First-principles data

compound; space group; system; method; remark; result; experimental value
Te5Tm2; No. 63; -; r²SCAN+rVV10; 4f moments left out; net moment 0.00 μB per atom; -
(111) Hf14O32PdZr surface; No. 1; -; r2SCAN meta-GGA; may be polar; surface energy 1.32 J/m²; -
(110) Zn2Zr13 surface; No. 2; -; r2SCAN meta-GGA; -; surface energy 1.72 J/m²; -
Y2PS; I41/amd; no spin; r²SCAN+rVV10; -; volume 21.8 Å³ per atom; -
skippenite (Bi2Se2Te); -; -; HSE06+D3; -; net moment 0.00 μB per atom; -
La3InTe2; Immm; (010) surface; r2SCAN meta-GGA; -; work function 3.26 eV; -
(20-5) Cu3HgTe2 surface; No. 12; -; r²SCAN+rVV10; -; surface energy 0.32 J/m²; -
(0001) Pt3Se4 surface; No. 166; -; r²SCAN+rVV10; -; surface energy 0.29 J/m²; -
(103) Pt3Sb surface; No. 139; -; r2SCAN meta-GGA; -; surface energy 0.96 J/m²; -
stannite CuInSe4Zn2; -; -; r2SCAN meta-GGA; -; "density 5.49 g/cm³; energy above competing phases 5 meV/atom; cohesive energy 3.12 eV/atom"; -
delafossite CuAlO2; R-3m; -; r2SCAN meta-GGA; -; "density 5.14 g/cm³; cohesive energy 5.58 eV/atom"; density 5.06 g/cm³ (delafossite)
CoNiGa2; Fm-3m; -; r2SCAN meta-GGA; -; net moment 0.34 μB per atom; -